| formula | symmetry | case | method | remark | ω$_{max}$(Γ) [1/cm] | observed |
|---|---|---|---|---|---|---|
| Sn7S2Se2Te3 | C2/m | - | PBEsol | without LO-TO splitting | 178 | - |
| half-Heusler lithium zinc arsenide | - | - | PBEsol | without LO-TO splitting | 333 | - |
| LaPt2Au | P4/mmm | - | r²SCAN | without LO-TO splitting | 156 | - |
| Pb$_{3}$MgS$_{3}$Se | R3m, no. 160 | - | PBEsol | without LO-TO splitting | 266 | - |
| AlPd$_{2}$Fe$_{2}$ | R-3m, no. 166 | - | r²SCAN | without LO-TO splitting | 305 | - |
| ZnLiSO$_{4}$F | C2/c, no. 15 | - | PBEsol | without LO-TO splitting | 1132 | - |
| SnTiHf$_{2}$C$_{4}$ | P3m1, no. 156 | - | PBEsol | without LO-TO splitting | 737 | - |
| MoSrF$_{6}$ | R-3, no. 148 | - | PBEsol | without LO-TO splitting | 633 | - |
| CuAgTiHf | P4mm, no. 99 | - | PET-OMat-S (machine-learned potential) | without LO-TO splitting | 249 | - |
| V$_{2}$PbSrO$_{8}$ | P-3, no. 147 | - | PET-OMat-S (machine-learned potential) | without LO-TO splitting | 940 | - |
| TaPt | P4/nmm | +3% biaxial strain in the (100) plane, other dimensions held | EAM (force field) | without LO-TO splitting | 129 | - |
| Cd2MgSeTe2 | Imm2 | - | PET-OMAD-S (machine-learned potential) | without LO-TO splitting | 260 | - |
| Co$_{2}$Rb$_{3}$CsO$_{4}$ | Amm2, no. 38 | - | PBEsol | without LO-TO splitting | 803 | - |
| TiAg4Al | Cmmm | - | HSE06 | without LO-TO splitting | 242 | - |
| Sc$_{2}$PN | P4/mmm, no. 123 | P = 4.5 GPa | PBEsol | without LO-TO splitting | 482 | - |
| body-centered cubic sulfur hexafluoride | - | P = 8 GPa | r2SCAN+D3(BJ) | without LO-TO splitting | 907 | - |
| HgPb$_{2}$Mg$_{3}$S$_{6}$ | P3m1, no. 156 | at the lattice parameters of Mg$_{3}$Cd$_{2}$HgS$_{6}$ | PBEsol | without LO-TO splitting | 417 | - |
| Ni2PtPd | P4/mmm | - | EAM (force field) | without LO-TO splitting | 258 | - |
| CuAl2-type NiTa$_{2}$ | I4/mcm, no. 140 | +3% equibiaxial strain in (001), other strain components zero | EAM (force field) | without LO-TO splitting | 287 | - |
| yttrium niobate | P2/c, no. 13 | - | MACE-MPA-0+D3(BJ) (machine-learned potential) | without LO-TO splitting | 765 | YNbO4 (M fergusonite (monoclinic), C2/c): highest zone-centre phonon = 815 cm⁻¹ (powder, Raman-active modes only, Raman spectroscopy) |
| GeSn$_{9}$ | R3m, no. 160 | biaxial ε$_{∥}$ = +1.5%, (0001) plane | PBEsol | without LO-TO splitting | 204 | - |
| MgBa$_{3}$O | Pm-3m, no. 221 | - | PBEsol | without LO-TO splitting | 139 | - |
| NbSrSbO$_{6}$ | Cm, no. 8 | at the lattice parameters of BaNbSbO$_{6}$ | PBEsol | without LO-TO splitting | 807 | - |
| Re$_{4}$TiSc | F-43m, no. 216 | - | PET-OMat-S (machine-learned potential) | without LO-TO splitting | 270 | - |